Crystal	System	Theory	Remark	⁶⁷Zn quadrupole coupling constant (C_Q) [MHz]	Asymmetry ηQ of the quadrupole coupling tensor
a-InGaZnO4	Zn atom (bonded to 4 O; 3.56 Å from the defect) at an O vacancy holding two H (charge 0; as two H on metals; the missing O was bonded to 1 In and 2 Ga; nearest metals Ga at 2.0 Å, Ga at 2.0 Å, In at 2.4 Å, Zn at 2.9 Å and Zn at 3.0 Å)	r2SCAN	such values missed their lab check; a learned potential made the glass	20.9	0.65